First-principles data

When tetragonal K$_2$CdGeS$_4$ (I$\bar{4}$) is calculated with rMS-RPBEl, the mean electron mass is 0.45 electron masses.